Calculated properties

formula & space group & system & theory & remark & result \\
\hline
Sc3CoRh2Pt6 & C2/m & -3.6% biaxial strain in the (001) plane & r2SCAN & - & DOS within ~0.4 eV of E$_F$ 0.620 states/eV per atom; near-E$_F$ spin polarization -10.80 %; largest local spin magnetic moment μ$_{spin}$ 2.017 Bohr magnetons; average in-plane stress (tensile positive) -18.66 GPa \\
cubic LiScPdGe (lithium scandium palladium germanide) & P$\bar{4}$3m, #215 & -1.5% biaxial strain in the (111) plane, other dimensions held & EV93 & - & DOS within ~0.4 eV of E$_F$ 0.458 states/eV per atom \\
trigonal Pt5 S1 Se8 Te1 & P3m1, #156 & +2.25% biaxial strain in the (0001) plane, other dimensions held & GFN1-xTB (tight binding) & - & DOS within ~0.4 eV of E$_F$ 0.326 states/eV per atom \\
orthorhombic Fe$_6$Mn$_5$Ni intermetallic & Immm, #71 & on the lattice of Fe6Pt5Ni & r2SCAN & doubtful: the run may have ended in a false, metastable or unconverged electronic or spin state & DOS within ~0.4 eV of E$_F$ 0.729 states/eV per atom; near-E$_F$ spin polarization -57.65 %; largest local spin magnetic moment μ$_{spin}$ 3.741 Bohr magnetons \\
monoclinic Ca2 Ga4 La1 Si4 Y1 & C2/m, #12 & - & PBEsol & - & DOS within ~0.4 eV of E$_F$ 0.357 states/eV per atom; Hill shear modulus 44.94 GPa; Young's modulus E in the Hill approximation 109.2 GPa; Voigt-Reuss-Hill Poisson ratio ν$_{VRH}$ 0.215; v$_L$ (polycrystal) 5.154 km s⁻¹; polycrystalline transverse sound velocity 3.105 km s⁻¹ \\
orthorhombic Co2 Ge1 Pt1 Si1 & Amm2, #38 & - & LDA & - & DOS within ~0.4 eV of E$_F$ 0.969 states/eV per atom; largest local spin magnetic moment μ$_{spin}$ 0.379 Bohr magnetons \\
orthorhombic Mo₃RuIrPt & Amm2 & +2.4% uniaxial deformation along [001] & PBEsol & - & DOS within ~0.4 eV of E$_F$ 0.788 states/eV per atom; σ (uniaxial, tension positive) 7.890 GPa \\
rhombohedral RuCoNi$_2$Si$_8$ (ruthenium cobalt nickel silicide) & R$\bar{3}$m, #166 & at 3 GPa & PBEsol & - & DOS within ~0.4 eV of E$_F$ 0.263 states/eV per atom \\
ScNi3Ga2 & P63/mmc & -1% uniaxial strain along [0001] & HSE06 & - & DOS within ~0.4 eV of E$_F$ 0.338 states/eV per atom; strain energy 0.581 meV/atom; σ (uniaxial, tension positive) -1.620 GPa \\
tetragonal IrMn intermetallic & P4/mmm, #123 & +3.6% shear strain between [110] and [001] & PBEsol & - & DOS within ~0.4 eV of E$_F$ 0.989 states/eV per atom; largest local spin magnetic moment μ$_{spin}$ 2.021 Bohr magnetons; strain energy 11.98 meV/atom; tangential stress 8.428 GPa \\
WTiO4 & I41md & +2.4% biaxial strain in the (001) plane, other dimensions held & r2SCAN+rVV10 & doubtful: the average over energy may be far from the value at the Fermi level itself, and can even change the other way & DOS within ~0.4 eV of E$_F$ 0.516 states/eV per atom \\
trigonal S2 Se2 Ti1 W1 & P$\bar{3}$m1, #164 & - & GFN1-xTB (tight binding) & doubtful: it relaxed to a cell whose proportions differ from the given one's by over 8% & DOS within ~0.4 eV of E$_F$ 0.618 states/eV per atom \\
hexagonal C2 Si1 Ti3 & P6$_3$/mmc, #194 & +1% biaxial strain in the (10-10) plane & r2SCAN & - & DOS within ~0.4 eV of E$_F$ 0.307 states/eV per atom; strain energy 3.208 meV/atom; average in-plane stress (tensile positive) 4.186 GPa \\
monoclinic La8 S1 Se1 Te4 W2 & C2/m, #12 & on the lattice of La8Sb2Te4SeS & r2SCAN+SOC & - & DOS within ~0.4 eV of E$_F$ 0.745 states/eV per atom \\
orthorhombic NbNi$_2$Al$_8$ intermetallic & Immm, #71 & - & HSE06 & - & DOS within ~0.4 eV of E$_F$ 0.245 states/eV per atom \\
trigonal Pb$_3$Ag$_2$Zn$_2$P$_4$ (lead silver zinc phosphide) & P$\bar{3}$m1, #164 & - & TPSS & - & DOS within ~0.4 eV of E$_F$ 0.174 states/eV per atom \\
La5Cd2Sn & I4/mcm & - & WC & - & DOS within ~0.4 eV of E$_F$ 1.358 states/eV per atom \\
orthorhombic La1 S1 Sb1 & Pmmn, #59 & on the lattice of LaAsS & r2SCAN & doubtful & DOS within ~0.4 eV of E$_F$ 0.081 states/eV per atom \\
Nb2MoWSe8 & Pm & - & r2SCAN+D3(BJ) & - & DOS within ~0.4 eV of E$_F$ 0.377 states/eV per atom \\
monoclinic S2 Se2 Ta1 W1 & Pm, #6 & - & HSE06+D3(BJ) & - & DOS within ~0.4 eV of E$_F$ 0.228 states/eV per atom \\
trigonal Hf$_2$Zr$_2$NbS$_{10}$ (hafnium zirconium niobium sulfide) & P3m1, #156 & - & OFR2 & - & DOS within ~0.4 eV of E$_F$ 0.206 states/eV per atom \\
monoclinic RhMnNi$_2$Se$_8$ (rhodium manganese nickel selenide) & C2/m, #12 & at 1 GPa & PBEsol & not the ground state & DOS within ~0.4 eV of E$_F$ 0.451 states/eV per atom; near-E$_F$ spin polarization -3.70 %; largest local spin magnetic moment μ$_{spin}$ 3.260 Bohr magnetons \\
cubic Mo$_4$MnGaSe$_8$ (molybdenum manganese gallium selenide) & F$\bar{4}$3m, #216 & -1% biaxial strain in the (111) plane & BEEF-vdW & - & DOS within ~0.4 eV of E$_F$ 0.403 states/eV per atom; near-E$_F$ spin polarization -77.09 %; largest local spin magnetic moment μ$_{spin}$ 2.744 Bohr magnetons \\
monoclinic Hf$_3$ZrPd$_4$Ge$_4$ (hafnium zirconium palladium germanide) & Cm, #8 & +1% uniaxial strain along [100], other dimensions held & r2SCAN & - & DOS within ~0.4 eV of E$_F$ 0.242 states/eV per atom; strain energy 1.138 meV/atom; σ (uniaxial, tension positive) 2.077 GPa \\